Compound; System; Functional; Remark; Result
gas-phase reaction SnMe3(OiPr) → SnMe3 + OiPr; -; ωB97M-V//PBE0-D3(BJ); not checked against measurements; "bond dissociation enthalpy at 298 K 347.8 kJ/mol; Gibbs energy of reaction at 298 K and 1 bar 296 kJ/mol; Gibbs energy of reaction at 500 K and 1 bar 258 kJ/mol; Gibbs energy of reaction at 700 K and 1 bar 220 kJ/mol"
hafnium-doped wurtzite AlN (6.25% of the cation sites) with 2.08% compensating cation vacancies; zero stress, one Al44Hf3N48 special quasirandom structure (SQS), single-domain; r2SCAN; not checked against measurements; "piezoelectric constant e33 1.64 C/m²; piezoelectric constant e31 -0.55 C/m²; piezoelectric constant e15 -0.31 C/m²; piezoelectric constant e31,f of a clamped film -1.09 C/m²"